1. Al3Ti (titanium trialuminide) in I4/mmm, D022 structure: PBEsol on rescaled r2SCAN geometries (remark: not checked against measurements) bulk Sharvin conductance per unit area in the [110] direction at 300 K 0.490 ×10¹⁵ S/m²
2. TaSi2 (tantalum disilicide) in P6222: PBEsol + non-self-consistent spin-orbit coupling on rescaled r2SCAN geometries (remark: not checked against measurements) bulk Sharvin conductance per unit area in the [2-1-10] direction at 300 K 0.372 ×10¹⁵ S/m²
3. NiSi2 (nickel disilicide) in Fm-3m: RPBE on rescaled r2SCAN geometries (remark: not checked against measurements) bulk Sharvin conductance per unit area in the [110] direction at 300 K 0.595 ×10¹⁵ S/m²
4. RhSi in Pnma: PBEsol on rescaled r2SCAN geometries (remark: not checked against measurements) bulk Sharvin conductance per unit area in the [100] direction at 300 K 0.119 ×10¹⁵ S/m²
5. RuSi (ruthenium monosilicide) in Pm-3m: PBEsol + non-self-consistent spin-orbit coupling on rescaled r2SCAN geometries (remark: not checked against measurements) bulk Sharvin conductance per unit area in the [1-21] direction at 300 K 0.434 ×10¹⁵ S/m²
6. Ru (ruthenium) in P63/mmc: r2SCAN (remark: not checked against measurements) bulk Sharvin conductance per unit area in the [11-20] direction at 300 K 1.46 ×10¹⁵ S/m²
7. Ni2Si (dinickel silicide) in Pnma: RPBE on rescaled r2SCAN geometries (remark: not checked against measurements) bulk Sharvin conductance per unit area in the [001] direction at 300 K 0.589 ×10¹⁵ S/m²
8. TiN (titanium nitride) in Fm-3m: r2SCAN (remark: not checked against measurements) bulk Sharvin conductance per unit area in the [100] direction at 300 K 1.13 ×10¹⁵ S/m²
9. W (tungsten) in Im-3m: RPBE on rescaled r2SCAN geometries (remark: not checked against measurements) bulk Sharvin conductance per unit area in the [1-21] direction at 300 K 0.855 ×10¹⁵ S/m²
10. TaP (tantalum phosphide) in I41md: r2SCAN (remark: not checked against measurements) bulk Sharvin conductance per unit area in the [001] direction at 300 K 0.0235 ×10¹⁵ S/m²
11. Mo3Si (trimolybdenum silicide) in Pm-3n: PBEsol + non-self-consistent spin-orbit coupling on rescaled r2SCAN geometries (remark: not checked against measurements) bulk Sharvin conductance per unit area in the [1-21] direction at 300 K 0.775 ×10¹⁵ S/m²
12. MoSi2 (molybdenum disilicide) in I4/mmm: PBEsol on rescaled r2SCAN geometries (remark: not checked against measurements) bulk Sharvin conductance per unit area in the [1-10] direction at 300 K 0.122 ×10¹⁵ S/m²
13. RuAl (ruthenium aluminide) in Pm-3m: r2SCAN (remark: not checked against measurements) bulk Sharvin conductance per unit area in the [100] direction at 300 K 1.27 ×10¹⁵ S/m²
14. Ir (iridium) in Fm-3m: PBEsol + non-self-consistent spin-orbit coupling on rescaled r2SCAN geometries (remark: not checked against measurements) bulk Sharvin conductance per unit area in the [1-10] direction at 300 K 1.94 ×10¹⁵ S/m²
15. RhAl in Pm-3m: PBEsol on rescaled r2SCAN geometries (remark: not checked against measurements) bulk Sharvin conductance per unit area in the [1-10] direction at 300 K 0.423 ×10¹⁵ S/m²
16. Al3Sc in Pm-3m: RPBE on rescaled r2SCAN geometries (remark: not checked against measurements) bulk Sharvin conductance per unit area in the [010] direction at 300 K 0.574 ×10¹⁵ S/m²